Q: What does r2SCAN+D3(BJ) give for HfSn3S4Se4 (P3m1, trigonal)?
A: The volume per atom is 24.6 Å3/atom.

Task: estimate the r2SCAN+SOC result for Rb2LiIrBr6 (P-3m1) (+1.2% biaxial strain in the (11-20) plane).
Answer: volume per atom 31.2 Å3/atom